DFT results

Formula; Space group; Case; measured; Method; Remark; Result
MgMnTe₂(011̄5) surface; R3m; -; -; r²SCAN+rVV10; may be polar; surface energy per unit area 0.6 J/m2
columbite magnesium metaniobate(010) surface; -; -; -; r²SCAN+rVV10; about 0.7 eV less on a face of like energy; "semi-local DFT electron affinity (EA) 3.70 eV; semilocal ionization energy 7.81 eV"
Cu₂CdGeSe₃S; Cm; -; -; hybrid DFT (HSE06); -; calculated electronic band gap 1.0 eV
AuIn₁₆Nb₁₅O₄₈; P1; -; -; r²SCAN+rVV10; -; mean atomic volume 16 Å3/atom
β-divanadium nitride; -; -; formation enthalpy -264.5 kJ/mol, or -0.9138 eV/atom (298 K); DFT (PBEsol); -; E_f -1.1 eV atom⁻¹
ZnIn2GeN4; Pmn21; -; -; the study of doping limits (r²SCAN+rVV10, against HSE06's band edges); -; "p-type pinning energy relative to the VBM 1.34 eV; n-type doping limit below the conduction band minimum -1.18 eV"
YAlO3; Pnma; (121) surface; -; DFT (r2SCAN); -; ionization potential (IP) 6.7 eV
Y₄RuIn; F4̄3m; -; -; DFT (r2SCAN); -; lowest E_f (antisite pair) 1.28 eV
half-Heusler ScRhTe(331) surface; -; -; -; r²SCAN+rVV10; may be polar; surface energy per unit area 1.5 J/m2
Sr₄Zr₃TiO₁₂; P1̄; -; -; hybrid DFT (HSE06); -; calculated electronic band gap 4.2 eV
βII-trilithium vanadate; -; -; -; DFT (r2SCAN); -; "single-particle level of the hole polaron measured from the VBM 1.79 eV; hole self-trapping energy 0.62 eV"
CaMg₁₅In₈P₈N₃₂; P1; -; -; r²SCANh; -; calculated electronic band gap 3.0 eV